amorphous In-Al-Zn oxide (In:Al:Zn = 3:1:2) was studied in DD-RSH-CAM (Thomas-Fermi range) (remark: a learned potential made the glass; not checked against measurements; this method's gaps are too wide, to judge by measurements on In-Ga-Zn oxides; larger cells give narrower gaps), where its calculated Eg including tail states equals 4.16 eV. amorphous ternary Sn-Zn-O oxide, Sn:Zn = 1:1 by atom count was studied in DD-PBE0 (remark: a learned potential made the glass; not checked against measurements; larger cells give narrower gaps), where its calculated Eg including tail states equals 3.14 eV. Within r²SCAN on r²SCAN+rVV10 cells, non-crystalline Y2Si2O7 (remark: a learned potential made the glass) is found to have a calculated Eg (tail states included) of 4.90 eV. non-crystalline Y2O3 was studied in PBEsol on r²SCAN+rVV10 cells (remark: a learned potential made the glass), where its calculated Eg (tail states included) equals 3.71 eV. Within DD-PBE0, amorphous ternary In-Hf-O oxide, In:Hf = 5:1 by atom count (remark: a learned potential made the glass; not checked against measurements; larger cells give narrower gaps) is found to have a calculated Eg including tail states of 3.16 eV. Within DD-PBE0, amorphous ternary In-Sn-O oxide, In:Sn = 5:1 by atom count (remark: a learned potential made the glass; not checked against measurements; larger cells give narrower gaps) is found to have a calculated Eg including tail states of 2.52 eV. Within HISS, amorphous ternary Sn-Zn-O oxide, Sn:Zn = 2:1 by atom count (remark: a learned potential made the glass; not checked against measurements; larger cells give narrower gaps) is found to have a calculated Eg including tail states of 3.17 eV.